Relaxed structures from a DFT study of interstitial Li at the perfect basal screw dislocation in AlN (P63mc)

They can include metastable forms and reference structures, such as a clean host or a free molecule. Learned potentials proposed many of the starting structures, and made any amorphous part.

The defect in the dipole's cell (Al288LiN288, charge +1), relaxed in r2SCAN:
577
Lattice="16.2484 -14.9327 1.5532 16.1962 14.9327 -1.5536 0 0 12.4276" pbc="T T T"
N 22.721 7.22 -0.683
Al 10.135 7.763 -0.588
Al 20.922 7.795 -0.494
N 20.936 9.683 -0.463
N 20.925 4.723 -0.399
Al 11.943 5.282 -0.383
N 11.931 7.179 -0.433
N 17.332 7.183 -0.373
Al 15.536 7.767 -0.36
N 15.541 9.661 -0.358
Al 11.948 10.229 -0.439
Al 17.333 10.258 -0.357
Al 20.858 2.83 -0.27
N 15.54 4.689 -0.283
Al 17.328 5.289 -0.301
N 17.331 12.153 -0.286
Al 15.54 12.738 -0.258
N 11.927 2.195 -0.163
N 17.317 2.199 -0.129
Al 15.526 2.792 -0.135
N 15.557 -0.295 0.118
Al 17.339 0.301 0.092
N 20.939 -0.296 0.177
Al 11.958 0.294 0.158
Al 22.665 0.359 0.195
N 3.772 2.207 0.187
Al 29.057 2.793 0.185
N 17.348 -2.782 0.292
Al 15.554 -2.193 0.267
N 11.963 -2.792 0.358
Al 20.952 -2.203 0.39
N 10.2 -0.3 0.351
N 25.328 2.187 0.374
Al 10.177 -2.184 0.502
Al 7.441 2.797 0.522
N 10.161 -5.258 0.619
Al 22.755 -4.677 0.636
N 22.747 -2.77 0.615
N 7.439 4.693 0.587
Al 25.464 5.318 0.596
Al 23.61 3.007 0.755
N 26.39 -5.265 0.949
Al 6.535 -4.658 0.924
N 23.642 4.804 0.906
N 9.216 7.178 0.949
Al 23.641 7.785 0.86
N 6.524 -2.762 0.958
Al 9.225 5.275 0.959
Al 26.422 -2.232 1.057
N 20.027 7.195 1.08
Al 12.844 7.756 1.127
N 12.851 9.647 1.119
Al 20.027 10.266 1.111
N 28.201 -2.81 1.211
Al 4.734 -2.189 1.171
N 26.446 -0.336 1.215
N 9.177 2.194 1.237
N 12.849 4.69 1.197
Al 20.019 5.306 1.165
N 14.638 7.174 1.194
Al 18.229 7.777 1.172
N 18.234 9.67 1.187
Al 14.643 10.245 1.198
Al 6.481 0.334 1.306
N 20.002 2.203 1.345
N 18.235 4.698 1.258
Al 14.641 5.279 1.256
N 14.645 12.141 1.281
Al 18.23 12.745 1.276
N 4.721 -0.293 1.376
N 31.782 -0.296 1.444
Al 28.205 0.282 1.405
N 14.627 2.197 1.436
Al 12.838 2.795 1.376
Al 18.213 2.8 1.4
Al 1.123 0.304 1.465
N 14.645 -12.738 1.675
Al 18.239 -12.131 1.702
N 12.873 -0.298 1.728
N 18.252 -0.294 1.672
Al 14.65 0.297 1.653
Al 20.028 0.311 1.686
N 28.141 2.182 1.722
N 18.251 -10.233 1.845
N 14.657 -2.787 1.836
Al 18.249 -2.196 1.837
Al 4.68 2.813 1.783
N 12.861 -10.247 1.92
Al 14.658 -9.651 1.857
Al 20.044 -9.637 1.933
N 14.649 -7.757 1.918
Al 18.248 -7.162 1.935
N 18.252 -5.266 1.924
Al 14.655 -4.682 1.918
N 20.042 -2.785 1.941
Al 12.866 -2.192 1.883
Al 9.222 0.281 1.897
N 6.435 2.185 1.942
Al 26.38 2.788 1.921
N 20.044 -7.743 2.022
Al 12.857 -7.166 1.989
N 12.86 -5.275 2
Al 20.047 -4.684 2
N 23.779 -0.326 2.041
N 9.238 -2.768 2.1
Li 24.272 1.463 2.06
N 26.356 4.675 2.11
Al 6.502 5.275 2.129
N 9.245 -7.734 2.166
Al 23.67 -7.167 2.243
N 23.682 -5.256 2.216
Al 9.248 -4.665 2.19
Al 23.679 -2.221 2.185
N 22.727 7.191 2.442
N 7.454 -5.252 2.453
Al 25.479 -4.686 2.491
Al 7.456 -2.177 2.5
Al 22.719 5.304 2.524
Al 10.135 7.758 2.519
N 25.482 -2.762 2.596
N 10.156 4.689 2.558
Al 20.931 7.785 2.618
N 20.939 9.677 2.645
N 3.824 -2.774 2.725
N 7.502 -0.285 2.712
N 22.673 2.165 2.684
N 20.939 4.704 2.712
Al 11.944 5.281 2.724
N 11.932 7.179 2.675
N 17.333 7.181 2.734
Al 15.537 7.765 2.747
Al 11.955 10.215 2.672
Al 29.104 -2.213 2.795
Al 10.151 2.801 2.779
N 15.542 4.688 2.824
Al 17.331 5.287 2.806
N 15.541 9.66 2.751
Al 17.334 10.257 2.751
N 17.332 12.152 2.822
Al 25.582 -0.011 2.871
N 11.927 2.195 2.943
Al 20.913 2.805 2.855
Al 15.541 12.736 2.852
N 2.026 -0.29 2.993
N 29.099 -0.312 2.951
Al 3.808 0.316 2.978
Al 30.883 0.291 3.017
N 17.319 2.197 2.976
Al 15.529 2.792 2.971
N 17.339 -12.731 3.232
Al 15.552 -12.141 3.246
N 15.558 -0.296 3.224
Al 17.34 0.3 3.198
N 20.944 -0.316 3.293
Al 11.958 0.294 3.265
N 3.772 2.207 3.294
Al 29.06 2.784 3.295
N 15.555 -10.245 3.394
Al 17.349 -9.646 3.406
N 17.349 -2.783 3.398
Al 15.555 -2.194 3.373
Al 22.702 0.255 3.442
N 25.41 2.107 3.45
N 20.953 -10.221 3.486
Al 11.962 -9.652 3.502
N 17.346 -7.751 3.48
Al 15.552 -7.165 3.472
N 15.555 -5.271 3.472
Al 17.349 -4.68 3.469
N 11.962 -2.793 3.464
Al 20.947 -2.219 3.499
N 10.199 -0.301 3.458
N 11.946 -7.758 3.55
Al 20.954 -7.167 3.593
N 20.961 -5.266 3.572
Al 11.959 -4.682 3.56
Al 10.176 -2.185 3.609
Al 7.441 2.796 3.628
Al 10.158 -7.151 3.709
N 10.161 -5.26 3.73
Al 22.754 -4.686 3.747
N 22.745 -2.782 3.723
N 7.438 4.693 3.693
Al 25.446 5.282 3.714
N 22.75 -7.756 3.769
Al 6.536 -4.659 4.033
Al 23.644 7.782 3.971
N 26.393 -5.27 4.057
N 6.524 -2.763 4.066
Al 23.65 2.794 4.139
N 23.66 4.683 4.05
Al 9.224 5.273 4.066
N 9.215 7.175 4.056
Al 26.442 -2.281 4.232
N 20.027 7.186 4.186
Al 12.844 7.754 4.239
N 12.851 9.645 4.234
Al 20.029 10.262 4.218
N 28.221 -2.83 4.327
Al 4.734 -2.189 4.279
N 9.177 2.194 4.344
N 12.849 4.689 4.303
Al 20.023 5.294 4.27
N 14.639 7.173 4.301
Al 18.231 7.773 4.279
N 18.236 9.667 4.294
Al 14.643 10.242 4.308
N 26.486 -0.396 4.418
Al 6.481 0.333 4.413
N 18.236 4.695 4.365
Al 14.641 5.278 4.362
N 14.648 12.138 4.392
Al 18.231 12.744 4.384
N 4.72 -0.294 4.483
Al 28.22 0.272 4.54
N 14.627 2.196 4.541
N 20.002 2.195 4.451
Al 12.839 2.794 4.482
Al 18.216 2.797 4.504
N 31.783 -0.298 4.553
Al 1.124 0.303 4.573
N 14.648 -12.742 4.782
Al 18.239 -12.132 4.809
N 12.873 -0.299 4.834
N 18.248 -0.298 4.779
Al 14.65 0.296 4.759
Al 20.024 0.305 4.793
N 28.147 2.173 4.835
N 14.657 -2.788 4.943
Al 18.248 -2.198 4.945
Al 4.68 2.812 4.89
N 12.862 -10.254 5.026
N 18.251 -10.234 4.952
Al 14.658 -9.654 4.963
Al 20.043 -9.639 5.04
N 14.65 -7.759 5.025
Al 18.247 -7.163 5.042
N 18.251 -5.268 5.031
Al 14.655 -4.683 5.025
Al 12.865 -2.193 4.99
Al 9.222 0.281 5.004
N 6.435 2.185 5.049
Al 26.371 2.773 5.004
N 20.044 -7.745 5.129
Al 12.858 -7.167 5.096
N 12.861 -5.276 5.107
Al 20.046 -4.687 5.109
N 20.04 -2.789 5.052
N 23.743 -0.326 5.09
N 9.238 -2.769 5.207
N 26.369 4.665 5.213
Al 6.502 5.272 5.237
N 9.239 -7.756 5.274
N 23.675 -5.273 5.323
Al 9.248 -4.665 5.299
Al 23.685 -2.223 5.296
Al 23.666 -7.177 5.351
N 22.729 7.176 5.544
N 7.455 -5.254 5.561
Al 25.471 -4.712 5.605
Al 7.456 -2.178 5.608
Al 22.725 5.282 5.622
Al 10.136 7.752 5.629
N 25.461 -2.815 5.711
N 10.155 4.687 5.665
Al 20.934 7.775 5.723
N 3.825 -2.777 5.833
N 7.502 -0.285 5.819
N 22.658 2.161 5.787
N 20.934 4.702 5.822
Al 11.944 5.278 5.832
N 11.933 7.173 5.784
N 17.332 7.18 5.84
N 20.941 9.67 5.751
Al 11.942 10.229 5.777
Al 29.109 -2.213 5.911
Al 25.455 0.249 5.92
Al 10.151 2.8 5.886
N 15.541 4.688 5.931
Al 17.33 5.286 5.911
Al 15.537 7.765 5.855
N 15.542 9.659 5.859
Al 17.334 10.255 5.858
N 17.332 12.151 5.93
N 11.927 2.194 6.05
Al 20.9 2.805 5.965
Al 15.542 12.737 5.961
N 2.027 -0.291 6.101
N 29.116 -0.315 6.072
Al 3.808 0.317 6.086
Al 30.889 0.293 6.13
N 17.317 2.197 6.08
Al 15.527 2.791 6.076
N 17.34 -12.732 6.339
N 15.556 -0.296 6.331
Al 17.338 0.299 6.304
Al 15.553 -12.142 6.354
N 20.948 -0.307 6.394
Al 11.957 0.294 6.371
N 3.772 2.206 6.401
Al 29.06 2.787 6.404
N 15.556 -10.245 6.501
Al 17.35 -9.647 6.513
N 17.347 -2.784 6.506
Al 15.554 -2.194 6.48
Al 22.708 0.308 6.483
N 25.397 2.167 6.545
N 20.952 -10.223 6.593
Al 11.963 -9.655 6.607
N 17.346 -7.752 6.587
Al 15.552 -7.166 6.579
N 15.555 -5.272 6.579
Al 17.348 -4.681 6.576
N 11.961 -2.794 6.571
Al 20.951 -2.209 6.604
N 10.199 -0.301 6.565
N 11.947 -7.76 6.656
Al 20.954 -7.168 6.701
N 20.96 -5.269 6.68
Al 11.958 -4.685 6.667
Al 10.177 -2.185 6.715
Al 7.441 2.795 6.736
Al 10.157 -7.161 6.812
N 10.161 -5.266 6.835
N 22.741 -2.785 6.829
N 7.438 4.691 6.801
Al 25.447 5.275 6.812
N 22.749 -7.76 6.879
Al 22.753 -4.686 6.852
Al 6.536 -4.66 7.139
Al 23.644 7.776 7.071
N 26.393 -5.284 7.167
N 6.524 -2.764 7.172
Al 23.659 2.79 7.203
N 23.658 4.682 7.158
Al 9.224 5.271 7.174
N 9.214 7.171 7.165
Al 26.409 -2.212 7.298
N 20.026 7.187 7.292
Al 12.841 7.76 7.343
N 12.846 9.652 7.336
Al 20.029 10.261 7.323
N 28.192 -2.809 7.429
Al 4.734 -2.19 7.386
N 12.848 4.688 7.411
Al 20.018 5.296 7.374
N 14.636 7.175 7.408
Al 18.23 7.774 7.385
N 18.236 9.667 7.401
Al 14.639 10.246 7.412
N 26.432 -0.324 7.454
Al 6.481 0.333 7.52
N 9.178 2.194 7.451
N 18.231 4.696 7.472
Al 14.639 5.28 7.469
N 14.639 12.142 7.496
Al 18.232 12.744 7.491
N 4.721 -0.294 7.59
Al 28.191 0.28 7.632
N 14.625 2.196 7.646
N 19.99 2.198 7.558
Al 12.837 2.794 7.589
Al 18.208 2.798 7.61
N 31.787 -0.298 7.664
Al 1.125 0.304 7.682
N 14.65 -12.74 7.892
Al 18.239 -12.132 7.917
N 12.872 -0.299 7.941
N 18.247 -0.297 7.884
Al 14.649 0.296 7.865
Al 20.023 0.307 7.891
N 28.143 2.183 7.943
N 14.656 -2.788 8.05
Al 4.681 2.813 7.997
N 12.865 -10.251 8.133
N 18.251 -10.234 8.059
Al 14.659 -9.653 8.07
Al 20.043 -9.638 8.147
N 14.651 -7.758 8.132
Al 18.248 -7.162 8.149
N 18.252 -5.267 8.138
Al 14.655 -4.683 8.131
Al 12.865 -2.194 8.096
Al 18.248 -2.197 8.051
Al 9.222 0.282 8.111
Al 26.371 2.792 8.106
N 20.043 -7.745 8.237
Al 12.858 -7.167 8.202
N 12.861 -5.276 8.213
Al 20.047 -4.683 8.215
N 20.041 -2.785 8.157
N 23.733 -0.309 8.175
N 6.435 2.185 8.157
N 9.238 -2.77 8.313
N 26.369 4.678 8.323
Al 6.502 5.275 8.344
N 9.24 -7.761 8.379
N 23.678 -5.268 8.429
Al 9.248 -4.668 8.403
Al 23.68 -2.207 8.39
Al 23.668 -7.173 8.458
N 22.728 7.181 8.647
N 7.455 -5.258 8.665
Al 25.473 -4.692 8.7
Al 7.457 -2.177 8.713
Al 22.72 5.288 8.713
Al 10.135 7.758 8.733
N 25.462 -2.789 8.8
N 10.156 4.687 8.773
Al 20.932 7.779 8.828
N 3.826 -2.778 8.939
N 7.503 -0.285 8.925
N 22.645 2.168 8.867
N 20.929 4.709 8.928
Al 11.944 5.281 8.938
N 11.931 7.177 8.889
N 17.33 7.182 8.946
N 20.941 9.674 8.858
Al 11.94 10.234 8.882
Al 29.097 -2.206 9.009
Al 25.447 0.258 8.998
Al 10.152 2.801 8.994
N 15.537 4.689 9.037
Al 17.324 5.288 9.017
Al 15.535 7.767 8.96
N 15.54 9.661 8.963
Al 17.332 10.257 8.963
N 17.33 12.152 9.035
Al 20.89 2.812 9.063
Al 15.539 12.738 9.064
N 2.03 -0.291 9.208
N 29.099 -0.308 9.168
Al 3.81 0.318 9.193
Al 30.879 0.293 9.233
N 11.928 2.195 9.158
N 17.309 2.197 9.186
Al 15.522 2.792 9.182
N 17.339 -12.731 9.448
N 15.554 -0.297 9.438
Al 17.335 0.299 9.409
Al 15.552 -12.141 9.463
N 20.942 -0.301 9.499
Al 11.958 0.294 9.479
N 3.772 2.207 9.508
Al 29.053 2.789 9.511
N 15.556 -10.244 9.609
Al 17.35 -9.646 9.62
N 17.348 -2.783 9.612
Al 15.554 -2.194 9.587
Al 22.695 0.323 9.553
N 20.953 -10.222 9.7
Al 11.964 -9.651 9.713
N 17.347 -7.751 9.694
Al 15.552 -7.165 9.686
N 15.555 -5.271 9.686
Al 17.349 -4.68 9.682
N 11.962 -2.794 9.678
Al 20.951 -2.204 9.709
N 10.2 -0.3 9.671
N 25.389 2.18 9.653
N 11.949 -7.757 9.763
Al 20.955 -7.165 9.807
N 20.961 -5.265 9.786
Al 11.959 -4.684 9.773
Al 10.177 -2.184 9.821
Al 7.441 2.797 9.843
Al 10.157 -7.161 9.916
N 10.161 -5.266 9.941
N 22.743 -2.775 9.932
N 7.438 4.693 9.908
Al 25.445 5.287 9.916
N 22.75 -7.757 9.986
Al 22.755 -4.679 9.956
Al 6.536 -4.657 10.242
Al 23.652 2.813 10.249
Al 23.645 7.793 10.169
N 26.389 -5.274 10.269
N 6.524 -2.762 10.278
N 23.651 4.7 10.258
Al 9.225 5.275 10.28
N 9.215 7.177 10.271
Al 26.405 -2.209 10.389
N 20.022 7.194 10.398
Al 12.841 7.76 10.448
N 12.847 9.653 10.44
Al 20.027 10.266 10.428
N 28.189 -2.803 10.534
Al 4.734 -2.188 10.491
N 26.422 -0.317 10.546
N 12.848 4.689 10.518
Al 20.007 5.305 10.475
N 14.636 7.176 10.515
Al 18.226 7.777 10.491
N 18.234 9.67 10.507
Al 14.641 10.246 10.518
Al 6.482 0.334 10.627
N 9.177 2.194 10.558
N 18.225 4.698 10.577
Al 14.639 5.28 10.577
N 14.641 12.142 10.601
Al 18.23 12.745 10.596
N 4.722 -0.293 10.697
Al 28.185 0.281 10.732
N 19.976 2.201 10.657
Al 12.838 2.795 10.697
Al 18.196 2.801 10.713
N 31.784 -0.296 10.765
Al 1.124 0.304 10.786
N 14.626 2.197 10.756
N 14.644 -12.738 11
Al 18.24 -12.13 11.024
N 12.873 -0.298 11.048
N 18.243 -0.297 10.991
Al 14.65 0.297 10.973
Al 20.013 0.311 10.993
N 28.127 2.185 11.055
Al 4.681 2.814 11.104
N 12.862 -10.25 11.242
N 18.252 -10.232 11.166
Al 14.658 -9.652 11.178
N 14.65 -7.757 11.239
N 18.253 -5.265 11.245
Al 14.655 -4.682 11.238
N 14.657 -2.787 11.157
Al 12.865 -2.193 11.203
Al 18.247 -2.197 11.157
Al 9.223 0.281 11.218
Al 26.354 2.792 11.217
Al 20.044 -9.637 11.254
N 20.044 -7.743 11.343
Al 12.858 -7.166 11.309
Al 18.248 -7.161 11.256
N 12.861 -5.274 11.32
Al 20.048 -4.681 11.321
N 20.043 -2.781 11.264
N 23.726 -0.3 11.289
N 6.436 2.186 11.263
N 9.239 -2.766 11.419
N 26.359 4.677 11.434
N 9.239 -7.752 11.487
N 23.677 -5.262 11.535
Al 9.25 -4.662 11.508
Al 23.674 -2.202 11.497
Al 6.503 5.277 11.451
Al 23.668 -7.169 11.564
N 7.457 -5.247 11.769
Al 25.472 -4.689 11.803
Al 7.456 -2.177 11.82
Al 22.697 5.35 11.788
N 25.461 -2.782 11.901
N 22.614 2.196 11.927
N 10.156 4.689 11.879
N 3.824 -2.774 12.044
N 7.503 -0.284 12.033
Al 29.101 -2.207 12.111
Al 25.441 0.228 12.094
Al 10.151 2.802 12.101
N 2.027 -0.29 12.314
N 29.102 -0.308 12.265
Al 3.809 0.317 12.299
Al 30.882 0.294 12.335
N 17.339 -12.731 12.553
Al 15.552 -12.14 12.567
N 15.556 -10.243 12.716
Al 17.35 -9.645 12.727
N 20.954 -10.22 12.807
Al 11.961 -9.65 12.819
N 17.346 -7.75 12.8
Al 15.552 -7.165 12.793
N 15.555 -5.27 12.793
Al 17.349 -4.679 12.789
N 11.946 -7.756 12.869
Al 20.955 -7.164 12.914
N 20.963 -5.263 12.892
Al 11.96 -4.681 12.88
Al 10.158 -7.148 13.021
N 22.751 -7.754 13.093
